Simulation summary

We ran SCAN+rVV10 on a (001) slab of PdTiSi (space group Pnma, orthorhombic) (film thickness 14.7 Å) and found that its work function is 4.04 eV. We ran HSE06 on a (100) slab of Zr₃S (space group I-4, tetragonal) (film thickness 10.7 Å) (remark: doubtful: it includes the strain energy of another functional's geometry) and found that its surface energy is 1.78 J/m². When a (001) slab of iron trialuminide (FeAl₃) (space group P4₂/mnm, tetragonal) (film thickness 15.7 Å) is calculated with HSEsol, the electron affinity is 3.57 eV. When a (10-10) slab of Ga₅IrSc₃ (space group P-62m, hexagonal) (film thickness 11.4 Å) is calculated with r²SCAN, the density of states within about 0.2 eV of the Fermi level is 0.518 states/eV per atom. When a (001) slab of NbTa₄ (space group I4/m, tetragonal) (film thickness 11.5 Å) is calculated with HSE06, the density of states within about 0.2 eV of the Fermi level is 0.769 states/eV per atom. When CuYCaTe₃ (space group P2₁/m, monoclinic) is calculated with HSE06, the computed smallest direct gap is 1.151 eV. When a (100) slab of Ti₃Hf₂Ge₄ (space group P2₁/c, monoclinic) (film thickness 12.9 Å) is calculated with r²SCAN, the surface energy is 1.74 J/m². We ran MVS on the neutral lanthanum vacancy (V_{La}) in Co₂Rh₃La₂B₄ (space group Fmmm, orthorhombic) (33-atom host supercell) and found that its density of states within about 0.4 eV of the Fermi level is 0.312 states/eV per atom. When a (001) slab of SnSrF₆ (space group Fm-3m, cubic) (film thickness 4.4 Å) is calculated with SCAN+rVV10 (remark: doubtful: it includes the strain energy of another functional's geometry), the surface energy is 0.37 J/m². We ran PBEsol on BiSn₄In₁₀ (space group I4/m, tetragonal) and found that its bulk modulus is 31 GPa. We ran PBEsol on a neutral Ti interstitial in Ti7MoC4 (space group R3m) (24-atom cell, from the pure elements) and found that its formation energy is 4.36 eV. When Fe substituting for Nb (7-fold site) in Nb5Se4 (space group I4/m) (1 in 15) is calculated with HSE06, the substitution energy is 0.93 eV. We ran LDA on a carbon substitutional on boron (C_{B}) in CrB-type manganese monoboride (8.33% C substitution) and found that its density of states within about 0.4 eV of the Fermi level is 0.741 states/eV per atom, its spin polarisation near the Fermi level is 23.84 %, its net spin moment of the cell is 18.35 μB and its largest spin moment on one atom is 1.559 μB. We ran PBEsol on Y3PdZn3Si2 (space group P-62m) and found that its density of states within about 0.2 eV of the Fermi level is 0.424 states/eV per atom, its shear modulus (Hill average) is 51.19 GPa, its Young's modulus (Hill average) is 130.4 GPa, its elastic constant C11 is 144.2 GPa, its elastic constant C12 is 42.82 GPa and its elastic constant C13 is 90.09 GPa. When the neutral bromine vacancy (V_{Br}) (site 2 of 2) in BiLi₂NaBr₆ (space group R3, rhombohedral) (40-atom host supercell) is calculated with PBEsol, the net spin moment of the cell is 1 μB and the largest spin moment on one atom is 0.386 μB. When the (11-20) surface of CaMg2AsSb (space group P3m1) (13.5 Å film) is calculated with HSE06, the electron affinity is 2.98 eV. We ran r²SCAN on Mg6BiSbN (space group F-43m) and found that its volume is 19.8 Å³ per atom. We ran r2SCAN+SOC on a (110) slab of Ag₄Pt₅ (space group I4/mmm, tetragonal) (film thickness 12.0 Å) and found that its work function is 4.84 eV. When a (010) slab of yttrium monocarbide (YC) (space group C2/m, monoclinic) (film thickness 7.0 Å) is calculated with r²SCAN, the surface energy is 1.47 J/m². We ran DD-PBE0 on F substituting for O (site 7 of 8) in HfTiGe2O8 (space group Pm) (1 in 32) and found that its computed widest gap near the Fermi level is 2.483 eV, its computed gap between filled and empty levels is 1.548 eV, its net spin moment of the cell is 1 μB and its largest spin moment on one atom is 0.348 μB. We ran LDA on a (110) slab of GaZn₂Ca₃ (space group P4/mmm, tetragonal) (film thickness 10.2 Å) (remark: doubtful: it includes the strain energy of another functional's geometry) and found that its surface energy is 0.94 J/m². When an indium substitutional on tin (In_{Sn}) in Sn₃Zr₅C (space group P6₃/mcm, hexagonal) (site fraction 1/12) is calculated with r²SCAN, the substitution energy is 0.60 eV. When Pt₂RuO₆ (space group P-31m, trigonal) is calculated with r2SCAN+rVV10, the volume is 11.4 Å³ per atom. We ran GAM on a (100) slab of Al₄GaP₂As₃ (space group I-4m2, tetragonal) (film thickness 5.9 Å) and found that its ionization energy is 5.32 eV.